First-principles data

Formula; Symmetry; Case; Method; Remark; Result
YPd6Al; P4/mmm; neutral Y-on-Pd antisite (next to 8 Pd and 4 Y), 32-atom cell, from the pure elements; hybrid DFT (HSE06); doubtful: it includes the strain energy of another functional's geometry; formation energy 0.7 eV
TiTaSn; -; (001) film, around 7 Å in thickness; hybrid DFT (HSE06); -; calculated band gap 0.0 eV
(100) ZrCoSi surface; No. 62; t_film = 12.8 Å; vdW-DF-cx; -; work function 4.5 eV
NpRh2Ge2; No. 139; Si incorporated on the Ge sublattice (Si(Ge)), doped with 25% silicon; HISS; -; "density of states within about 0.4 eV of the Fermi level 0.305 states/eV per atom; spin polarisation near the Fermi level 4.91 %; net spin moment of the cell 8.66 μB; largest spin moment on one atom 3.835 μB"
Ta2WMoP4; No. 187; Nb incorporated on the Ta sublattice (Nb(Ta)), substituted fraction x = 1/8; DFT (LDA); -; density of states within about 0.4 eV of the Fermi level 0.427 states/eV per atom
Cs3Cl2Br; P-3m1; (10-10) surface, 12.8 Å film; HISS; -; electron affinity 1.5 eV
Nb2WMo; No. 225; -; BEEF-vdW; doubtful: it includes the strain energy of another functional's geometry; formation energy -0.1 eV/atom
RhPt3Pd3; No. 148; -; SevenNet-0 (machine-learned potential); -; bulk modulus 200 GPa